DFT results

* CoAgAl6 [R-3]: HISS+SOC V/N 18.2 A^3/atom
* AsCl3 [R-3], P = 8 GPa: PET-MAD-S 1.6+D3(BJ) (machine-learned potential) V/N 20.7 A^3/atom